Calculated properties

Formula; Case; Theory; Remark; Stable charge with the Fermi level at the VBM of Si0.75Ge0.25 [e]; Stable charge with the Fermi level at the CBM of Si0.75Ge0.25 [e]
near-interfacial silicon vacancy in a SiO2/Si0.75Ge0.25 heterostructure ((110) orientation, Si0.75Ge0.25 strained in plane to match silicon); distance from interface 1 into Si0.75Ge0.25 = 8.7 Å, 4 bonds to Si; DFT-HSE06; "one site in one model; shallow levels aren't counted; a nearby site is lower; a lower state of another sort isn't counted"; 0.00; -2
Pt on Si's site near the interface of pseudomorphic Si0.75Ge0.25 on Si(001); distance from interface 1 into Si0.75Ge0.25 = 2.1 Å, 4 bonds to Si; TASK; "one site in one model; shallow levels aren't counted"; 0.00; -1